Within r2SCAN meta-GGA, aluminum substituting for magnesium (Al$_\text{Mg}$) (4-fold site) in V$_2$MgO$_4$ (space group No. 160) (1 in 4) is found to have a lattice constant a of 5.856 Å, a lattice constant c of 14.71 Å, a mean distance from the doped site to its 4 nearest neighbours of 1.798 Å and a change in volume per atom of -1.119 %.
Within r2SCAN meta-GGA, ZnSc$_4$ (space group No. 139) is found to have a volume of 22.6 Å³/atom.
Within MGGAC, sulfur substituting for oxygen (S$_\text{O}$) in NbZr$_3$O (space group No. 221) (1 in 8) is found to have a density of states within about 0.4 eV of the Fermi level of 0.682 states/eV per atom.
Nb$_3$K$_2$RbO$_9$ (space group No. 156) was studied in CAM-B3LYP (remark: doubtful: it includes the strain energy of another functional's geometry), where its energy of mixing from KNbO3 and RbNbO3 in the R3m structure equals 2.737 meV/atom.
SnRbCsBr$_6$ (space group No. 216) was studied in DFT (PBEsol), where its formation energy equals -1.39 eV/atom.
Within HSE06 hybrid DFT, scandium substituting for lanthanum (Sc$_\text{La}$) in ZnLaSbS (space group No. 166) (1 in 8) (remark: doubtful: it includes the strain energy of another functional's geometry) is found to have a substitution energy of 1.22 eV.
Within DFT (PBEsol), the (110) surface of Mn3FeNi2 (space group P4/mmm) (6.0 Å film) (remark: doubtful) is found to have a mean distance to the nearest neighbour of 2.387 Å, a distance between the film's outermost nuclei of 4.264 Å and a shortest distance between two atoms of 2.270 Å.
Within HSE06 hybrid DFT, Cl substituting for S (site 3 of 4) in LiMoS2 (space group P-1) (1 in 24) is found to have a substitution energy of 1.30 eV.